{"compound": "O vacancy near the interface of orthorhombic Hf0.5Zr0.5O2(100) on amorphous SiO2", "system": "0.3 Å into the orthorhombic Hf0.5Zr0.5O2 from interface 1, total charge +1, reaction: H in the O vacancy → the vacancy + H on a nearby anion", "method": "DFT-r2SCAN", "remark": "one path at one site in one model; not checked against measurements", "forward barrier height [eV]": 1.32, "reverse activation energy [eV]": 0.71, "ΔE = E_final − E_initial [eV]": 0.60}
{"compound": "threefold-coordinated Si atom with one dangling bond and three Si neighbours, near the interface between Al2O3 and Si(001)", "system": "0.5 Å into the Si from interface 2, the lower (001) face of Si against Al2O3, total charge 0, reaction: Si• + H2 → Si-H + H", "method": "r²SCAN+rVV10", "remark": "one path at one site in one model; the released atom ends up bonded, not free; the same calculation in HSE06 missed its lab check", "forward barrier height [eV]": 0.97, "reverse activation energy [eV]": 0.91, "ΔE = E_final − E_initial [eV]": 0.06}
{"compound": "undercoordinated C atom with three Si neighbours near the interface of 4H-SiC/SiO2 on the polar faces of the 4H-SiC", "system": "0.8 Å into the 4H-SiC from interface 2, the C face, (000-1), of 4H-SiC against SiO2, total charge 0, reaction: among the atoms of C• + HCl, a step that breaks Cl-H and forms Si-Cl and O-H", "method": "HISS", "remark": "one path at one site in one model; a more direct path may be much lower; not checked against measurements", "forward barrier height [eV]": 1.73, "reverse activation energy [eV]": 0.42}
{"compound": "N vacancy near the Si3N4/Al0.25Ga0.75N interface, polar faces of Al0.25Ga0.75N", "system": "1.5 Å into the amorphous Si3N4 from interface 1, the metal face, (0001), of Al0.25Ga0.75N against Si3N4, total charge +2, reaction: H in the N vacancy → the vacancy + H on a nearby anion", "method": "HISS", "remark": "one path at one site in one model; not checked against measurements", "forward barrier height [eV]": 1.66, "reverse activation energy [eV]": 2.61, "ΔE = E_final − E_initial [eV]": -0.95}